Calculated properties

Within HSE, Ce on Si's site in α-Si3N4 (space group P31c) (on the 6c site with 4 N neighbours at a mean 1.74 Å) (remark: this charge state isn't settled) is found to have a nearest-neighbour Ce–N distance, charge state +2 of 2.04 Å, an off-centre displacement of the Ce atom at charge +2 of 0.48 Å, a nearest-neighbour Ce–N distance, charge state 0 of 2.09 Å, an off-centre displacement of the Ce atom at charge 0 of 0.22 Å, a nearest-neighbour Ce–N distance, charge state -1 of 2.28 Å and an off-centre displacement of the Ce atom at charge -1 of 2.16 Å.